Computed values

formula; symmetry; case; functional; valence band maximum below the vacuum level [eV]
monoclinic ordered MoS0.5Se1.5; #10; two-dimensional crystal, 2 layers; HSE06@PBE; 5.07
monoclinic ordered Hf0.5Zr0.5O2 (0 1 0); #11; 7.2 Å film; GGA-PBE; 5.78
tetragonal ordered Sc0.75In0.25N (1 1 0); #123; 9.1 Å film; r2SCAN+D3(BJ)-ATM; 4.03
sinoite (Si2N2O); -; (0 1 0) facet, 11.0 Å film; r²SCAN; 6.79
monoclinic ordered Mg0.25Cd0.5Zn0.25S (0 1 0); #8; 4.0 Å film; GGA-PBEsol; 6.34
Ge5SSe2Te2; Cm; (010) surface, 4.0 Å film; HSE; 5.23
monoclinic RbInBr4 (0 1 0); #14; 10.8 Å film; HSE06@PBE; 7.59
CaC2-type BaO2 (0 0 1); -; 13.7 Å film; r²SCAN; 4.59